Computed values

crystal & symmetry & system & theory & remark & DOS near EF (about ±0.2 eV) [states/eV per atom] \\
\hline
In3Se & R-3m, no. 166 & (11-20) facet, thickness t = 7.8 Å & HSE06 & doubtful & 0.331 \\
Ga2Ni2Ca & I4/mmm, no. 139 & (100) facet, thickness t = 4.1 Å & PBEsol & doubtful & 0.446 \\